We ran PBEsol on CoCu(1 0 0) surface in C2/m (film thickness 16.2 Å) and found that its work function is 5.0 eV.
When LuAuGe(11-20) surface in P6_3mc (film thickness 6.7 Å) is calculated with r2SCAN, the work function is 4.4 eV.
When the (110) surface of CoAu in P4/mmm (5.9 Å film) is calculated with r2SCAN, the work function is 4.9 eV.
When a (100) film of HfWNi4 (about 8 Å thick ({001} on the underlying tetragonal axes), with Pt for the outermost Ni) is calculated with LDA, the work function is 5.0 eV.
We ran PBEsol on MoGeSi(1 1 0) surface in I4mm (film thickness 11.6 Å) and found that its work function is 4.3 eV.
We ran LDA on Zr2Ir(1 0 1) surface in I4/mcm (film thickness 4.3 Å) and found that its work function is 3.3 eV.
We ran r2SCAN on the (001) surface of TiCoSi in Pnma (3.4 Å film) and found that its work function is 3.9 eV.
We ran revPBE on a (0001) film of TaSi2 (about 9 Å thick, with Sn for the outermost Si) and found that its work function is 3.7 eV.
We ran vdW-DF-cx on the (10-10) surface of Hf2S in P63/mmc (5.9 Å film) and found that its work function is 3.6 eV.
We ran RPBE on Ti2MnCo(1 1 0) surface in P4/mmm (film thickness 8.4 Å) and found that its work function is 3.7 eV.
We ran r2SCAN on the (11-20) surface of BaCaGa4P4 in P-3m1 (5.9 Å film) and found that its work function is 4.0 eV.
We ran r2SCAN on a (11-20) film of TaN (about 10 Å thick, with Nb for the outermost Ta) and found that its work function is 4.1 eV.
We ran PBEsol on TiOF(0001) surface in R-3m (film thickness 11.5 Å) and found that its work function is 4.0 eV.
We ran PBE on the (10-10) surface of ZrN in P63/mmc (8.2 Å film) and found that its work function is 2.6 eV. When ZrN (Fm-3m) is measured, the work function is 3.9 eV.
We ran PBEsol on CoCuO4(1 0 0) surface in Cmmm (film thickness 6.0 Å) and found that its work function is 7.6 eV.
We ran PBE on the (100) surface of Co2ZrSi2 in I4/mmm (3.7 Å film) and found that its work function is 4.6 eV.